{"compound": "As1 In4 P1 Sb2", "space_group": "Pmm2, #25", "system": "ε_biax = +0.5% in the (001) plane", "method": "PET-OMat-S+D3(BJ) (machine-learned potential)", "energy relative to the unstrained cell [meV/atom]": 0.285, "mean in-plane stress, positive in tension [GPa]": 0.296}
{"compound": "Ba2 Ge1 O6 Zr1", "space_group": "P4/mmm, #123", "method": "r²SCAN", "electron effective mass [m_e]": 0.33}